Calculated properties

[SevenNet-l3i5 (machine-learned potential)] PbB2ZrSO5 (P1): Voigt–Reuss–Hill shear modulus = 27.28 GPa, VRH Young's modulus = 69.87 GPa, highest zone-center phonon frequency of the computed cell = 1293 cm^-1, ΔE_mix vs. R-3 PbB2ZrO6 and R-3 PbB2ZrS6 = 6.542 meV atom⁻¹, Poisson's ratio νH in the Hill approximation = 0.281, longitudinal wave velocity of the polycrystalline aggregate = 4.250 km/s
[r2SCAN+rVV10] ReSSe (P-3m1): formation energy from the elements = -0.2 eV per atom
[PBEsol] Sn2CuNiCo (P3m1), -1% isotropic strain within the (11-20) plane: density of states within about 0.2 eV of the Fermi energy = 0.561 states/eV per atom, total energy per atom referenced to zero strain = 2.338 meV atom⁻¹, mean in-plane stress (negative in compression) = -2.500 GPa
[r²SCAN] MgRb2CsBr5 (Immm), +1.5% isotropic strain within the (100) plane: total energy per atom referenced to zero strain = 1.866 meV atom⁻¹, mean in-plane stress (negative in compression) = 0.512 GPa
[TM] WNbSbP (Imm2): mean atomic volume = 18 A^3/atom
[PET-MAD-S 1.6 (machine-learned potential)] TaNb2MoC4 (Pmmm) (remark: without LO-TO splitting): highest-frequency Γ mode without LO–TO splitting = 624 cm^-1
[PBEsol] ordered PbSe0.8Te0.2 (R-3m), at 2 gigapascals (remark: without LO-TO splitting): highest-frequency Γ mode without LO–TO splitting = 152 cm^-1
[PBEsol+SOC] AgMoFr2Br6 (Fm-3m): calculated band gap = 0.2 eV
[LDA] Ni2RuW (I4/mmm): mean atomic volume = 12 A^3/atom
[HSE06] VTa2C2 (R-3m): formation energy from the elements = -0.7 eV per atom
[PBEsol] Ti2LiAs3 (P-4m2): density of states within about 0.2 eV of the Fermi energy = 0.504 states/eV per atom, Voigt–Reuss–Hill shear modulus = 45.07 GPa, VRH Young's modulus = 118.6 GPa, C11 = 173.9 GPa, C12 = 86.02 GPa, C13 = 68.51 GPa
[OFR2] InAuCo (Imma): formation energy from the elements = 0.0 eV per atom
[PBEsol0] MgZnSe2 (P-4m2): calculated band gap = 3.4 eV
[RPA@r2SCAN] MnGaSi (I4/mmm): formation energy from the elements = -0.2 eV per atom
[r²SCAN] RhPt2Fe (I-4m2), at 4 gigapascals: frequency of the lowest Γ-point optical mode (negative values denote imaginary frequencies) = 125.9 cm^-1
[r²SCAN] Cd4Se3Te (R3m): mean atomic volume = 30 A^3/atom
[PET-OMat-S (machine-learned potential)] thallium hexafluoroarsenate (R-3): mean atomic volume = 17 A^3/atom
[WC] La2MgSr (Pmm2): calculated band gap = 0.0 eV
[r2SCAN-L] Sn2Mg2Sr (I4/mmm), +1.2% uniaxial deformation along [110]: mean atomic volume = 28 A^3/atom
[PET-OMat-S (machine-learned potential)] SnPb3O6 (R-3), at 6 gigapascals: mean atomic volume = 14 A^3/atom
[HSE12s] FeTi5 (P4/mmm): mean atomic volume = 16 A^3/atom
[r²SCAN] Ga3BNP3 (Amm2) (remark: without LO-TO splitting): highest-frequency Γ mode without LO–TO splitting = 735 cm^-1
[LDA] V3Cu2 (I4/mmm): density of states within about 0.4 eV of the Fermi energy = 0.779 states/eV per atom
[r²SCAN] CuZn2 (P4/nmm), -2.4% isotropic strain within the (001) plane: density of states within about 0.2 eV of the Fermi energy = 0.207 states/eV per atom, total energy per atom referenced to zero strain = 0.868 meV atom⁻¹, mean in-plane stress (negative in compression) = 0.073 GPa
[PET-OMAD-S (machine-learned potential)] Zr2InN (P63/mmc), +1% biaxial strain in the (11-20) plane: total energy per atom referenced to zero strain = 2.357 meV atom⁻¹, mean in-plane stress (negative in compression) = 2.270 GPa
[r²SCAN] Ru3Si (Fm-3m), with the lattice vectors of Fe3Si: frequency of the lowest Γ-point optical mode (negative values denote imaginary frequencies) = 179.3 cm^-1
[r2SCAN+D3(BJ)] PSI (C2/m): frequency of the lowest Γ-point optical mode (negative values denote imaginary frequencies) = -172.0 cm^-1
[LDA] In2LaCsI6 (R3): directional harmonic mean hole mass ⟨1/mh*⟩⁻¹ = 0.548 m0, Voigt–Reuss–Hill shear modulus = 1.71 GPa, VRH Young's modulus = 4.91 GPa, C11 = 16.17 GPa, C12 = 14.34 GPa
[optB86b-vdW] PtIrSr2Ge6 (Amm2): density of states within about 0.4 eV of the Fermi energy = 0.327 states/eV per atom, ΔE_mix vs. I4mm SrIrGe3 and I4mm SrPtGe3 = -5.472 meV atom⁻¹
[PBEsol] Ir2Ti3Ge3 (P-62m): lattice parameter a = 7.036 Å, c = 2.894 Å, crystallographic density Dx = 9.984 g/cm3, mean NN distance = 2.612 Å
[MACE-MPA-0 (machine-learned potential)] Ti2Cr2C3 (C2/m): frequency of the lowest Γ-point optical mode (negative values denote imaginary frequencies) = 179.3 cm^-1
[vdW-DF2] cobalt phosphoselenide (P2_13), with the lattice vectors of RhPSe (remark: without LO-TO splitting): highest-frequency Γ mode without LO–TO splitting = 307 cm^-1